Crystal & Space group & Method & Result \\
\hline
CaGaPt & #62 & r2SCAN & density 8.52 g/cm³; decomposition energy ΔE$_{d}$ (compound minus competing phases) -25 meV per atom; E$_{coh}$ 4.52 eV/atom; DOS(E$_{F}$) 0.55 per eV per atom \\
Ba$_{3}$Hf$_{2}$O$_{7}$ & #139 & r2SCAN & density 7.70 g/cm³; decomposition energy ΔE$_{d}$ (compound minus competing phases) -1 meV per atom; E$_{coh}$ 6.75 eV/atom \\